DFT results

Task: estimate the DFT-LDA result for the (110) surface of ScNbRuRh [F-43m] (6.7 Å film).
Answer: theoretical bandgap 0.00 eV

Experimentally, Te (trigonal) has a band gap of 0.33 eV (thermal gap).
Task: estimate the DFT (PBEsol) result for Te [Pm-3m].
Answer: theoretical bandgap 0.00 eV

Task: estimate the LDA (VWN) result for a nanosheet of hexagonal MoSeTe [P6<sub>3</sub>mc] (layer number N = 1).
Answer: theoretical bandgap 1.33 eV

Task: estimate the vdW-DF2 result for orthorhombic WSO<sub>2</sub> [Cmmm].
Answer: theoretical bandgap 0.00 eV

When bulk Mn3Ge (phase not stated) is measured, the band gap is 0 eV (a metal, no gap).
Task: estimate the DFT (PBEsol) result for the (0001) surface of Mn3Ge [P63/mmc] (8.2 Å film).
Answer: theoretical bandgap 0.00 eV

Task: estimate the HISS result for tetragonal LiAgUF<sub>8</sub> [I-4m2].
Answer: theoretical bandgap 3.28 eV

Task: estimate the DFT-LDA result for a nanosheet of monoclinic Sr<sub>2</sub>SnI<sub>6</sub> [C2/m] (layer count 2).
Answer: theoretical bandgap 2.42 eV

Q: What does r2SCAN meta-GGA give for InAl2BAs4 [R3m]?
A: The theoretical bandgap is 0.00 eV.

Q: What does HISS give for orthorhombic Ta<sub>6</sub>RhPt<sub>5</sub> [Immm]?
A: The theoretical bandgap is 0.00 eV.

Task: estimate the r2SCAN meta-GGA result for tetragonal Fe<sub>3</sub>RhCo<sub>2</sub> [P4/mmm].
Answer: theoretical bandgap 0.00 eV

Q: What does DFT (PBEsol) give for the tetragonal Co<sub>4</sub>Ni<sub>5</sub> (100) surface [I4/mmm] (3.7 Å thick film)?
A: The theoretical bandgap is 0.00 eV.

Q: What does AM05 give for the Y₄AlCl₅ (010) surface [C2/m, no. 12] (film thickness 7.5 Å) (remark: doubtful: the gap is so narrow that the bands may be crossed or inverted)?
A: The theoretical bandgap is 0.02 eV.

Task: estimate the r²SCAN+D3(BJ)-ATM result for the rhombohedral HfTaVC<sub>2</sub> (11-20) surface [R3m] (7.8 Å thick film).
Answer: theoretical bandgap 0.00 eV

Task: estimate the HSE06 hybrid DFT result for the monoclinic MgCdZn<sub>3</sub>Te<sub>5</sub> (010) surface [Cm] (8.8 Å thick film).
Answer: theoretical bandgap 2.68 eV

Task: estimate the N12 result for orthorhombic Fe<sub>3</sub>Co<sub>3</sub>Ni<sub>2</sub> [Fmmm].
Answer: theoretical bandgap 0.00 eV

Q: What does HISS give for Sc4Bi2O [I4/mmm]?
A: The theoretical bandgap is 0.00 eV.

Task: estimate the HISS+SOC result for the ScTlGeBr₆ (112̄0) surface [P312, no. 149] (film thickness 14.0 Å).
Answer: theoretical bandgap 4.06 eV

Task: estimate the HISS result for orthorhombic Rh<sub>6</sub>NiAl<sub>5</sub> [Cmmm].
Answer: theoretical bandgap 0.00 eV

Q: What does MS-PBEl give for tetragonal WMo<sub>2</sub>Cr [P4/mmm]?
A: The theoretical bandgap is 0.00 eV.

Task: estimate the HSE06 hybrid DFT result for ReCr2O6 [P42/mnm].
Answer: theoretical bandgap 1.36 eV

Task: estimate the DFT (PBEsol) result for the orthorhombic Cd<sub>2</sub>HgTe<sub>3</sub> (100) surface [Pmn2<sub>1</sub>] (4.6 Å thick film).
Answer: theoretical bandgap 1.73 eV

Q: What does HSE06 hybrid DFT give for the orthorhombic Ag<sub>2</sub>CrGaF<sub>8</sub> (010) surface [Cmmm] (7.6 Å thick film)?
A: The theoretical bandgap is 4.20 eV.

Task: estimate the DFT (PBEsol) result for the monoclinic Ti<sub>3</sub>MoN<sub>2</sub> (100) surface [C2/m] (4.2 Å thick film).
Answer: theoretical bandgap 0.00 eV

Task: estimate the r²SCAN+rVV10 result for rhombohedral FePbO<sub>3</sub> [R-3].
Answer: theoretical bandgap 0.00 eV

Q: What does HSE06 hybrid DFT give for the tetragonal HfGeS (100) surface [P4/nmm] (9.0 Å thick film)?
A: The theoretical bandgap is 0.00 eV.

Task: estimate the vdW-DF3-opt1 result for orthorhombic In<sub>3</sub>GaP<sub>3</sub>Sb [Amm2] (remark: doubtful: the gap is so narrow that the bands may be crossed or inverted).
Answer: theoretical bandgap 0.02 eV

Task: estimate the HSE06 hybrid DFT result for monoclinic Rh<sub>5</sub>NiIn<sub>6</sub> [P2/m].
Answer: theoretical bandgap 0.00 eV

Q: What does DFT (PBEsol) give for the monoclinic Nb<sub>2</sub>W<sub>6</sub>Mo<sub>3</sub> (110) surface [C2/m] (8.8 Å thick film)?
A: The theoretical bandgap is 0.00 eV.

Q: What does MGGAC give for tetragonal SrTiSn<sub>2</sub>O<sub>6</sub> [P4mm]?
A: The theoretical bandgap is 1.46 eV.

Task: estimate the r2SCAN meta-GGA result for hexagonal Zr<sub>3</sub>NiIrPdAl<sub>3</sub> [P-6].
Answer: theoretical bandgap 0.00 eV

Task: estimate the mBJ result for orthorhombic HfGe<sub>6</sub>C<sub>7</sub> [Imm2].
Answer: theoretical bandgap 2.08 eV

Q: What does HSE06 hybrid DFT give for a film, in (100) orientation, of Ti<sub>3</sub>Ru<sub>4</sub>Al (around 9 Å thick, {110} surface in the parent cubic setting)?
A: The theoretical bandgap is 0.00 eV.